DFT results

crystal	symmetry	method	mean density of states in a window of roughly ±0.2 eV centred on EF [states/eV per atom]	Voigt–Reuss–Hill shear modulus [GPa]	Young's modulus E in the Hill approximation [GPa]	Poisson's ratio (Hill)	polycrystalline P-wave velocity [km/s]	aggregate shear-wave velocity VS [km/s]
OsAu5	Cmmm	GGA-PBEsol	0.795	37.61	106.2	0.412	3.573	1.380